Computed values

| compound | space group | system | method | result |
|---|---|---|---|---|
| Zr₃Ni₄BiAsSb₂ | #23 | - | GAM | conduction-band effective mass 0.43 m₀ |
| Ti₂VAu | #123 | Ni substitutional on Au (Ni(Au)), on 1 of 8 sublattice sites | r2SCAN+rVV10 | energy of substitution 0.57 eV |